Computed values

Formula  Space group  Case  Functional  Remark  Result
amorphous InGaZnO4 of low density (5.24 g/cm³)  -  O atom (bonded to 2 In and 1 Zn; 3.77 Å from the defect) at interstitial H (charge -1; as H on metal; nearest metals In at 1.8 Å, In at 2.8 Å, Ga at 3.0 Å, Zn at 3.2 Å and In at 3.3 Å)  LAK on r²SCAN geometries  such values missed their lab check; a learned potential made the glass; usually not the lowest form at this charge; includes a lasting rearrangement of the glass  ¹⁷O QCC (C_Q) -3.84 MHz
hexagonal SiC  P6_3mc  slip by 1/3[1-100] on the (0001) plane, glide set of the 6H polytype, in-plane lattice parameter expanded biaxially by 2%  LDA on r²SCAN geometries  not checked against measurements  unstable stacking energy, atoms relaxed only perpendicular to the fault plane 2752 mJ/m²; GSFE at full slip (normal relaxation only) 2.7 mJ/m²